Computed values

* Zr<sub>2</sub>CS MAX phase, Cl<sub>C</sub> defect, 1 in 8: LDA DOS within ~0.4 eV of E<sub>F</sub> 0.367 states/eV per atom
* Ti<sub>3</sub>MoSi<sub>8</sub> [C222, No. 21], Va<sub>Si</sub> (q = 0) defect (next to 5 Si and 5 Ti), 36-atom cell: GGA-PBEsol DOS within ~0.4 eV of E<sub>F</sub> 0.393 states/eV per atom
* Ta<sub>2</sub>W<sub>2</sub>MoN<sub>5</sub> [P3m1, No. 156], Va<sub>Ta</sub> (q = 0) defect (site 1 of 2), 40-atom cell: GGA-PBEsol DOS within ~0.4 eV of E<sub>F</sub> 0.409 states/eV per atom
* Ga3NAs2 [P3m1]: rSCAN DOS within ~0.4 eV of E<sub>F</sub> 0.082 states/eV per atom